Task: estimate the r²SCAN shifted to the HSE06 gap result for tetragonal CaGa2N4Si (space group I-42m, tetragonal).
Answer: onset of direct absorption at 1 per μm 3.54 eV, computed onset above band gap 0.43 eV, onset of direct absorption at 10 per μm 4.86 eV, direct absorption at 589 nm 0.00 per μm and efficiency of an ideal solar cell 0.5 μm thick by direct absorption 0.9 %

Task: estimate the r²SCAN shifted to the HSE06 gap result for NaLi5F6 (space group C2/m).
Answer: onset of direct absorption at 1 per μm 10.75 eV, computed onset above band gap 0.00 eV, onset of direct absorption at 10 per μm 10.98 eV, direct absorption at 589 nm 0.00 per μm and efficiency of an ideal solar cell 0.5 μm thick by direct absorption 0.0 %

Q: What does r²SCAN shifted to the HSE06 gap give for monoclinic potassium yttrium actinium oxide K3Y2AcO6 (space group C2/m, monoclinic)?
A: The onset of direct absorption at 1 per μm is 5.28 eV, the computed onset above band gap is 0.30 eV, the onset of direct absorption at 10 per μm is 5.77 eV, the direct absorption at 589 nm is 0.00 per μm and the efficiency of an ideal solar cell 0.5 μm thick by direct absorption is 0.0 %.

Q: What does r²SCAN+U shifted to the HSE06 gap give for monoclinic Ca2Fe2GaLaO8 (space group Pm, monoclinic)?
A: The onset of direct absorption at 1 per μm is 3.92 eV, the computed onset above band gap is 0.45 eV, the onset of direct absorption at 10 per μm is 4.37 eV, the direct absorption at 589 nm is 0.00 per μm and the efficiency of an ideal solar cell 0.5 μm thick by direct absorption is 0.3 %.